Computed values

* amorphous SiO₂ with a surface OH density of 4.1 nm⁻², band of the O-H stretch of hydrogen-bonded OH bonded to Si (one mode per cell) at the reacting site after the step O-H* + (O)2Hf(NEtMe)2* → (O)3Hf(NEtMe)* + HNEtMe (earlier: Hf(NEtMe)4 binds at O-H and loses NEtMe as HNEtMe, then the grafted group loses NEtMe as HNEtMe to another O-H), 1.5 nm² cell: GGA-PBEsol (remark: one small patch, and a learned potential made the glass; the product may have lower forms) mean bond distance of the stretching bonds 0.989 Å
* β-Si₃N₄(0001) with NH₂ and NH coverages of 6.0 and 6.0 nm⁻², band of the symmetric N-H stretch of weakly hydrogen-bonded NH2 bonded to Si (one mode per cell) at the reacting site after the step N-H* + N-Hf(NH2)3* → (N)2Hf(NH2)2* + NH3 (earlier: HfCl4 binds at N-H and loses Cl as HCl, then NH3 replaces the grafted group's Cl with NH2, releasing HCl (three times)), 1.5 nm² cell: GGA-PBEsol (remark: the product may have lower forms) mean bond distance of the stretching bonds 1.021 Å